- formation of the CO⁺/Rh(CO)(NO)⁻ ion pair in electron collisions with free Rh(CO)2(NO) molecules: ωB97M-V//ωB97X-D3(BJ) (remark: not checked against measurements; spin-contaminated) E_th (thermochemical, 0 K) 14.12 eV
- gas-phase ion-pair formation e⁻ + Zn(CH2tBu)Cl → Zn(CH2tBu)⁺ + Cl⁻ + e⁻: r2SCAN-D4//ωB97X-D3(BJ) (remark: not checked against measurements) E_th (thermochemical, 0 K) 7.87 eV
- the gas-phase dissociative ionization e⁻ + Pt(PMe3) → Pt⁺ + PMe3 + 2 e⁻: B2GP-PLYP-D3(BJ)//ωB97X-D3(BJ) (remark: not checked against measurements; includes a large, rough spin-orbit shift) E_th (thermochemical, 0 K) 12.41 eV
- gas-phase EI fragmentation NFCl + e⁻ → [NF]⁺ + Cl + 2e⁻: r2SCAN-D4//ωB97X-D3(BJ) (remark: not checked against measurements) E_th (thermochemical, 0 K) 14.58 eV
- gas-phase DEA reaction RuBr4 + e⁻ → RuBr3⁻ + Br: r2SCAN-D4//ωB97X-D3(BJ) (remark: not checked against measurements) E_th (thermochemical, 0 K) -1.21 eV
- gas-phase dissociative electron attachment e⁻ + InCl2(NHtBu) → InCl2 + NHtBu⁻: PBE0-D3(BJ)//ωB97X-D3(BJ) (remark: not checked against measurements) E_th (thermochemical, 0 K) 1.97 eV
- the gas-phase dissociative electron attachment e⁻ + GeH3(OtBu) → GeH2(OtBu) + H⁻: PBE0-D3(BJ)//ωB97X-D3(BJ) (remark: not checked against measurements) E_th (thermochemical, 0 K) 2.76 eV
- gas-phase dissociative ionization e⁻ + Ge(NHMe)4 → Ge(NHMe)3⁺ + NHMe + 2 e⁻: PBE0-D3(BJ)//ωB97X-D3(BJ) (remark: not checked against measurements) E_th (thermochemical, 0 K) 8.94 eV